Calculated properties

Task: estimate the r2SCAN result for the (001) surface plane of Hf$_{6}$MnZn$_{5}$ (space group Immm, no. 71) (13.7 Å slab).
Answer: surface energy 1.90 J/m²

Task: estimate the MACE-MPA-0+D3(BJ) (machine-learned potential) result for the (100) surface plane of BaCaPb (space group P4/nmm, no. 129) (10.5 Å slab).
Answer: surface energy 0.66 J/m²

Task: estimate the PBEsol result for the (11$\bar{2}$0) surface plane of W$_{2}$RuNi$_{2}$Si$_{4}$ (space group P3m1, no. 156) (7.8 Å slab).
Answer: surface energy 2.02 J/m²

Task: estimate the LDA result for the (110) surface plane of PuIn (space group P4/mmm, no. 123) (8.8 Å slab).
Answer: surface energy 1.21 J/m²

Q: What does Stillinger-Weber (force field) give for the (010) surface plane of ordered Cd$_{0.8}$Zn$_{0.2}$S (space group Imm2, no. 44) (10.2 Å slab)?
A: The surface energy is 0.94 J/m².

Q: What does SevenNet-0 (machine-learned potential) give for the (010) surface plane of CaAs$_{2}$ (space group P2$_{1}$/m, no. 11) (9.4 Å slab)?
A: The surface energy is 0.43 J/m².

Task: estimate the r2SCAN result for the (110) surface plane of V$_{2}$Pd$_{3}$ (space group I4/mmm, no. 139) (7.6 Å slab) (remark: doubtful: the cells may be in different spin or electronic states, so their differences needn't come from the stated change).
Answer: surface energy 1.86 J/m²

Task: estimate the EAM (force field) result for the (0001) surface of Au (space group R-3m) (14.3 Å film).
Answer: surface energy 0.78 J/m²
Experiment gives Au (fcc, Fm-3m) a mean surface energy of 1.4 J/m² (solid surface tension).

Q: What does LDA give for the (110) surface plane of Al$_{2}$SSe$_{2}$ (space group Imm2, no. 44) (10.8 Å slab) (remark: doubtful: it includes the strain energy of another functional's geometry)?
A: The surface energy is 0.56 J/m².

Q: What does r2SCAN+D3(BJ) give for the (10$\bar{1}$1) surface plane of Pd$_{2}$AgSn$_{4}$ (space group R$\bar{3}$m, no. 166) (7.5 Å slab)?
A: The surface energy is 0.90 J/m².

Task: estimate the PBEsol result for the (100) surface plane of Hf$_{2}$IrSi$_{2}$ (space group P4/mbm, no. 127) (6.2 Å slab).
Answer: surface energy 2.34 J/m²

Task: estimate the HSE06 result for the (10-10) surface of Sc3IrGa2Al3 (space group P-62m) (23.0 Å film) (remark: doubtful: it includes the strain energy of another functional's geometry).
Answer: surface energy 1.77 J/m²

Q: What does HSE06 give for the (110) surface plane of Sc$_{4}$AgZn$_{5}$ (space group P4/mmm, no. 123) (6.9 Å slab) (remark: doubtful: it includes the strain energy of another functional's geometry)?
A: The surface energy is 1.30 J/m².

Task: estimate the LDA result for the (10$\bar{1}$1) surface plane of Co$_{3}$Ni$_{2}$ (space group R$\bar{3}$m, no. 166) (6.3 Å slab) (remark: doubtful: it includes the strain energy of another functional's geometry).
Answer: surface energy 3.42 J/m²

Task: estimate the PBEsol result for the (101) surface plane of Ba$_{3}$Ti$_{2}$O$_{6}$ (space group I4/mmm, no. 139) (11.7 Å slab).
Answer: surface energy 0.88 J/m²

Q: What does SevenNet-0 (machine-learned potential) give for the (11$\bar{2}$0) surface plane of SrBeAsH (space group P3m1, no. 156) (5.9 Å slab)?
A: The surface energy is 0.57 J/m².

Q: What does HSE06 give for the (10$\bar{1}$0) surface plane of La$_{2}$Cu$_{6}$P$_{3}$ (space group P$\bar{6}$2m, no. 189) (18.5 Å slab) (remark: doubtful: it includes the strain energy of another functional's geometry)?
A: The surface energy is 0.94 J/m².

Task: estimate the PET-OMAD-S (machine-learned potential) result for the (110) surface plane of TiTaMoRh (space group F$\bar{4}$3m, no. 216) (4.4 Å slab).
Answer: surface energy 2.35 J/m²

Task: estimate the PET-MAD-S 1.6+D3(BJ) (machine-learned potential) result for the (10$\bar{1}$0) surface plane of Be$_{3}$ZnCd$_{2}$Se$_{3}$Te$_{3}$ (space group P31m, no. 157) (18.3 Å slab).
Answer: surface energy 0.46 J/m²

Task: estimate the vdW-DF3-opt1 result for the (10$\bar{1}$0) surface plane of ZrRh$_{3}$Ge$_{2}$ (space group P6$_{3}$/mmc, no. 194) (11.0 Å slab).
Answer: surface energy 2.08 J/m²

Task: estimate the optB88-vdW result for the (001) surface plane of orthorhombic antiperovskite Ba$_{3}$SiO (7.4 Å slab) (remark: doubtful: it includes the strain energy of another functional's geometry).
Answer: surface energy 0.69 J/m²

Q: What does SevenNet-l3i5 (machine-learned potential) give for the (100) surface plane of Mg$_{2}$Rh$_{2}$Al (space group P4/mbm, no. 127) (9.4 Å slab)?
A: The surface energy is 1.62 J/m².

Q: What does r2SCAN+rVV10 give for the (010) surface plane of TiV$_{4}$Cr (space group C2/m, no. 12) (10.4 Å slab)?
A: The surface energy is 2.74 J/m².

Q: What does r2SCAN+SOC give for the (100) surface plane of Hf$_{2}$Au$_{3}$ (space group P4/nmm, no. 129) (5.3 Å slab) (remark: doubtful: it includes the strain energy of another functional's geometry)?
A: The surface energy is 2.08 J/m².

Q: What does PBEsol give for the (100) surface plane of GaAl$_{2}$As$_{3}$ (space group Pmn2$_{1}$, no. 31) (12.1 Å slab)?
A: The surface energy is 0.77 J/m².

Q: What does r2SCAN+SOC give for the (100) surface plane of PdZn$_{3}$ (space group I4/mmm, no. 139) (9.2 Å slab) (remark: doubtful: it includes the strain energy of another functional's geometry)?
A: The surface energy is 1.43 J/m².

Q: What does r2SCAN give for the (10$\bar{1}$1) surface plane of TiNi$_{6}$Ge$_{6}$ (space group P6/mmm, no. 191) (7.5 Å slab) (remark: doubtful: it includes the strain energy of another functional's geometry)?
A: The surface energy is 1.35 J/m².

Q: What does HSE06 give for the (010) surface plane of CuCdAlTe$_{3}$ (space group Cm, no. 8) (6.5 Å slab)?
A: The surface energy is 0.31 J/m².

Q: What does HSE06 give for the (10$\bar{1}$0) surface plane of Co$_{3}$AuSn$_{2}$ (space group P$\bar{3}$m1, no. 164) (3.7 Å slab) (remark: doubtful: it includes the strain energy of another functional's geometry)?
A: The surface energy is 0.48 J/m².

Task: estimate the vdW-DF-cx result for the (001) surface of Ni2HfSi (space group Pmma) (12.1 Å film) (remark: doubtful: it includes the strain energy of another functional's geometry).
Answer: surface energy 3.07 J/m²

Task: estimate the r2SCAN+D3(BJ) result for the (001) surface plane of K$_{2}$CdSnS$_{4}$ (space group I$\bar{4}$2m, no. 121) (13.4 Å slab).
Answer: surface energy 0.98 J/m²

Q: What does PBEsol give for the (010) surface plane of HfNb$_{2}$P (space group Cmcm, no. 63) (4.9 Å slab)?
A: The surface energy is 2.42 J/m².